According to DFT-r2SCAN, AlBN2 in P21/c has a net magnetic moment of 0.00 μB per atom.